At the HSE06 level, S on As's site in Ga7AlAs8 (space group F-43m) (an ordered alloy, on the 16e site with 1 Al + 3 Ga neighbours at a mean 2.45 Å) (remark: this method missed its lab check) shows a highest stable charge of 1 e and a lowest stable charge of 0.00 e.
According to r²SCAN with HSE06 band edges, Fe in an interstitial position in wurtzite beryllium oxide (space group P6_3mc, No. 186) (remark: a lower state may be missing; a further charge may be stable; the carriers may be the host's own; a charge may not be stable) has a highest stable charge of 4 e.
At the HSE06 level, Ce at the Ti position in cubic strontium titanate (remark: the carriers may be the host's own; a charge may not be stable; not checked against measurements) shows a highest stable charge of 2 e.
According to HSE06, Cd at the Al position in zinc-blende aluminum phosphide (remark: a further charge may be stable; not checked against measurements) has a highest stable charge of 0.00 e and a lowest stable charge of -1 e.
At the HSE06 level, Pd at the Ge position in Ge4SeS3 (space group P-1, No. 2) (ordered alloy, Wyckoff position 2i with 2 S and 1 Se neighbors at an average distance of 2.48 Å) shows a highest stable charge of 0.00 e and a lowest stable charge of -2 e.
At the r²SCAN with HSE06 band edges level, Se at the P position in InAlP2 (space group P-4m2, No. 115) (remark: a further charge may be stable; this method missed its lab check) shows a highest stable charge of 1 e and a lowest stable charge of 0.00 e.
At the r²SCAN with HSE06 band edges level, I at the Se position in MgZn7Se8 (space group F-43m, No. 216) (site 16e of an ordered alloy, 4 Zn neighbours, ⟨d⟩ = 2.47 Å) (remark: a further charge may be stable; this method missed its lab check) shows a highest stable charge of 1 e and a lowest stable charge of 0.00 e.
At the HSE06 level, Si at the Ba position in rhombohedral barium titanate (space group R3m, No. 160) (remark: a charge may not be stable) shows a highest stable charge of 2 e and a lowest stable charge of -1 e.
According to r²SCAN+rVV10 with HSE06 band edges, interstitial Ni in rhombohedral Bi2Se3 (space group R-3m) (remark: a lower state may be missing; a further charge may be stable; this method missed its lab check) has a highest stable charge of 2 e and a lowest stable charge of 0.00 e.
According to DD-RSH-CAM, Li on Zr's site in ZrSiO4 (space group I41/amd) (remark: a further charge may be stable) has a highest stable charge of 3 e and a lowest stable charge of -3 e.
At the DD-RSH-CAM level, H in an interstitial position in rock-salt lead selenide (remark: a charge may not be stable; a further charge may be stable; this method missed its lab check) shows a highest stable charge of 1 e and a lowest stable charge of -1 e.
According to HSE06, Mn at the Te position in α-tellurium dioxide (space group P4_12_12, No. 92) (remark: a charge may not be stable; this method missed its lab check) has a highest stable charge of 3 e.
According to DD-RSH-CAM, Nb at the Al position in YAl3N4 (space group Cm, No. 8) (ordered compound, not a random alloy, Wyckoff site 2a, 4 × N at d_avg = 1.95 Å) has a highest stable charge of 2 e and a lowest stable charge of 0.00 e.
At the DD-RSH-CAM level, C on P's site in GaAl3P4 (space group P-43m) (an ordered alloy) (remark: this method missed its lab check) shows a highest stable charge of 0.00 e and a lowest stable charge of -1 e.
According to DD-RSH-CAM, interstitial Ni in 2H-MoTe2 (space group P63/mmc) (remark: a lower state may be missing; a further charge may be stable; this method missed its lab check) has a highest stable charge of 2 e and a lowest stable charge of 0.00 e.
At the DD-RSH-CAM level, I at the Te position in BiSbTe3 (space group P2/m, No. 10) (ordered alloy, Wyckoff 2n, coordinated by 1 Sb and 2 Bi at an average distance of 3.04 Å) (remark: a further charge may be stable; this method missed its lab check) shows a highest stable charge of 1 e and a lowest stable charge of 0.00 e.
At the r²SCAN with HSE06 band edges level, Nb at the Ga position in CuAu-ordered GaAlAs2 (space group P-4m2, No. 115) (ordered alloy) (remark: a charge may not be stable) shows a highest stable charge of 2 e.
At the DD-RSH-CAM level, Pd at the Si position in silicon carbodiimide nitride (space group Aea2, No. 41) (remark: the carriers may be the host's own; a charge may not be stable) shows a highest stable charge of 2 e.
At the r²SCAN with HSE06 band edges level, B at the O position in MgZnO2 (space group Pmc2_1, No. 26) (ordered alloy, Wyckoff position 2a, neighbors: 2 Mg + 2 Zn, mean distance 1.98 Å) shows a highest stable charge of 5 e and a lowest stable charge of 0.00 e.
According to HSE06, Gd at the Ge position in rutile germanium dioxide (space group P4_2/mnm, No. 136) (remark: a further charge may be stable; not checked against measurements) has a highest stable charge of 1 e and a lowest stable charge of -1 e.
According to DD-RSH-CAM, Ba at the Al position in GaAlSb2 (space group P-4m2, No. 115) (ordered alloy) (remark: a further charge may be stable; this method missed its lab check) has a highest stable charge of 1 e and a lowest stable charge of -1 e.
At the DD-RSH-CAM level, Te at the P position in Ga3AlP4 (space group P-43m, No. 215) (ordered alloy) (remark: this method missed its lab check) shows a highest stable charge of 1 e and a lowest stable charge of 0.00 e.
At the HSE06 level, Al at the Zn position in cubic zinc sulfide (remark: this method missed its lab check) shows a highest stable charge of 1 e and a lowest stable charge of 0.00 e.
According to DD-RSH-CAM, Zr at the Al position in InAl3P4 (space group P-43m, No. 215) (ordered alloy) (remark: a further charge may be stable; this method missed its lab check) has a highest stable charge of 1 e and a lowest stable charge of 0.00 e.